Computed values

ordered Ba0.1Sr0.1Ca0.8 (No. 83), neutral missing Ca atom (v_Ca) (next to 1 Ba, 9 Ca and 2 Sr), 30-atom cell by GGA-PBEsol => DOS within ~0.4 eV of EF 1.290 states/eV per atom
In2SbAs (P-4m2) by PET-OMAD-S (machine-learned potential) => ΘD (elastic) 206.1 K
CaFe2P2 (No. 139), (101) face, 7.1 Å film by GGA-PBE (remark: doubtful) => WF 4.64 eV
CuLi2Sb (No. 216) by GGA-PBEsol => a-axis lattice constant 6.254 angstrom
ordered Mg0.25Zn0.75GeO3 (No. 5) by rigid-ion Morse (force field) => isotropic shear modulus μ (Hill approximation) 27.75 GPa, E_VRH 68.43 GPa, largest normal-mode wavenumber at the simulation cell's Brillouin-zone center 1014 cm^-1, energy of mixing ΔE_mix (reference states: MgGeO3 and ZnGeO3, both in space group C2/c) -1.361 meV/atom, isotropic Poisson ratio (VRH) 0.233, longitudinal sound velocity vl (polycrystalline) 4.200 km/s
ordered AlTe0.25Se0.25S0.5 (No. 156) by r2SCAN+D3(BJ) => a-axis lattice constant 3.738 angstrom, lattice parameter c 16.35 angstrom
As3GaIn2 (No. 119), (100) face, 8.3 Å film by LAK => ionization energy 5.13 eV
γ-Ni, (001) face, 10.4 Å film by EAM (force field) => surface energy σ 1.57 J/m²; vs expt.: Ni (Fm-3m): mean surface energy 1.81 J/m² (solid at melting point)
NbIrSi (Pnma) by GGA-PBEsol => ΔHf -0.92 eV per atom
Cl2NbS2 (No. 12), ultrathin sheet, 1 layer by PBE0@PBE => calculated minimum vertical band gap 3.279 eV
FO2RbS (No. 11), (001) face, 6.8 Å film by GGA-PBEsol => conduction band minimum below the vacuum level 1.92 eV
ordered Hf0.75Zr0.25Se2, ultrathin sheet by revPBE => conduction band minimum below the vacuum level 5.05 eV
ordered Ge0.5Sn0.5O2 (No. 65), (100) face, 9.8 Å film by GGA-PBEsol => conduction band minimum below the vacuum level 7.26 eV
Ag3Au (No. 194), (0001) face, 4.7 Å film by DFT-LDA (remark: doubtful) => DOS within ~0.2 eV of EF 0.271 states/eV per atom
4H-CSi, neutral C antisite on the Si site (C_Si) (site 1 of 2), 32-atom cell by GFN1-xTB (tight binding) => calculated maximum gap around the Fermi energy 2.353 eV, calculated E_gap (HOMO-LUMO) 2.353 eV; vs expt.: undoped CSi (4H, P63mc): band gap 3.26 eV (300 K)
Ba2AgSb (Fm-3m), (110) surface, 8.7 Å film by PET-OMAD-S (machine-learned potential) => surface energy σ 0.43 J/m²